First-principles data

Q: What does GGA-PBE give for the iron thallium sulfide Fe₃TlS₃ (P6₃/m, #176)?
A: The near-Fermi-level density of states (DOS, window half-width ≈ 0.4 eV) is 0.523 states/eV per atom, the spin polarisation in the vicinity of the Fermi level is 8.61 % and the maximum atom-resolved spin moment is 1.974 Bohr magnetons.